InGaZnO4 [P2/m], N on O's site next to Sn on Ga's site, with its cations ordered, in its lowest form at each charge
functional: r2SCAN
remark: not checked against measurements
trace of the relaxation volume tensor for q = +1, EF at the VBM: 11.3 Å3
relaxation volume of the defect with charge +1, electron chemical potential at the CBM: 14.5 Å3

breaking of the Si-N bond in a cluster model of SiCN, Si(CH2SiH3)(OH)2-NHSiH3, by HF with H3O⁺ participation in the aqueous phase, associative route in 1 M pre-associated etchant with 3 extra explicit solvent waters
functional: LC-ωPBE-D3(BJ)/SMD//B3LYP-D4
remark: this method missed its lab check
Gibbs energy change ΔG for forming the prereaction complex from the separated reactants at 25 °C: 17.9 kJ/mol
G_rel of the 1st TS (forming Si–F bond, 25 °C, zero at separated reactants): 27.0 kJ/mol
ΔG(separated reactants → intermediate adduct) at 25 °C: -8.3 kJ/mol
G(TS2) − G(separated reactants) for the Si–N bond-breaking step at 25 °C: 3.1 kJ/mol
ΔG(separated reactants → product complex) at 25 °C: -63.7 kJ/mol